VAlO3(100) [P21/m, No. 11], 9.8 Å slab by HSE06 (remark: not the ground state) => theoretical band gap 2.58 eV
BiSO3F(010) [P21/m, No. 11], 3.5 Å slab by HSE12+SOC => theoretical band gap 3.16 eV